Computed values

We ran PET-MAD-S 1.6 (machine-learned potential) on ZrPdIn5 in P4/mmm and found that its B0 is 70 GPa.